At the r2SCAN level, CsRbMg2Bi2 (space group P4mm) shows a formation energy of -0.62 eV/atom. According to PBEsol+DMFT, LaNi$_{4}$Sb$_{2}$ (space group R$\bar{3}$m) has a maximum dynamically screened moment of a d shell in the paramagnetic state of 0.106 μB, a largest instantaneous d-shell magnetic moment of 0.979 μB and a quasiparticle mass enhancement 1/Z of 1.449.